Computed values

At the DFT (r2SCAN) level, cubic Laves phase NbCr2 (+1.6% uniaxial strain along [001], other dimensions held) shows a lowest optical phonon frequency at Γ (imaginary shown as negative) of 188.6 1/cm.
At the EAM (force field) level, TiTa4Mo (C2/m) (-0.75% uniaxial strain along [100]) shows a mean atomic volume of 17.5 Å3/atom.